r2SCAN predicts that La8CoRh3 (space group R-3m, no. 166) has a DOS at EF of 0.88 per eV per atom. r2SCAN gives ScPdCuAl (space group F-43m, no. 216) a DOS at EF of 0.49 per eV per atom. r2SCAN gives SrZn11Al (space group C2/m) a DOS at EF of 0.21 per eV per atom. r2SCAN gives Ca2MnRh4As3 (space group P-4m2, no. 115) a DOS at EF of 0.44 per eV per atom. r2SCAN predicts that Ti2FePdCu2Al2 (space group P-4m2, no. 115) has a DOS at EF of 0.59 per eV per atom. r2SCAN gives Sc6MgHf (space group P4/mmm, no. 123) a DOS at EF of 1.01 per eV per atom. r2SCAN predicts that La5NiGe2 (space group Pbam, no. 55) has a DOS at EF of 0.51 per eV per atom. r2SCAN+rVV10 gives Y8NTe3S3 (space group R-3m, no. 166) a DOS at EF of 0.36 per eV per atom.